DFT results

Within DFT-LDA, the (0001) surface of Ti2Pt3Zn2 in R-3m (13.2 Å film) (remark: doubtful: it includes the strain energy of another functional's geometry) is found to have a surface energy σ of 1.08 J m⁻².

A (11-20)-oriented surface of ScPdGa in P-6m2 (13.1-Å-thick slab) was studied in r²SCAN-L (remark: doubtful: it includes the strain energy of another functional's geometry), where its surface energy σ equals 1.49 J m⁻².

A (100)-oriented surface of BaRu2Ge2 in Fddd (11.0-Å-thick slab) was studied in MACE-MPA-0 (machine-learned potential), where its surface energy σ equals 1.18 J m⁻².

The (100) surface of AuAg2 in Immm (8.5 Å film) was studied in WC (remark: doubtful: it includes the strain energy of another functional's geometry), where its surface energy σ equals 1.20 J m⁻².

Within r2SCAN meta-GGA, a (10-10)-oriented surface of IrCo4Pt in P-3m1 (4.5-Å-thick slab) is found to have a surface energy σ of 2.24 J m⁻².

The (100) surface of K2CdCl4 in C2/m (5.7 Å film) was studied in r2SCAN meta-GGA, where its surface energy σ equals 0.25 J m⁻².

Within r²SCAN+rVV10, a (001)-oriented surface of Hf3N4 in C2/m (5.4-Å-thick slab) is found to have a surface energy σ of 1.76 J m⁻².

Within LDA+U, a (100)-oriented surface of Sr2CuGaO3S in P4/nmm (5.8-Å-thick slab) (remark: doubtful: it includes the strain energy of another functional's geometry) is found to have a surface energy σ of 1.26 J m⁻².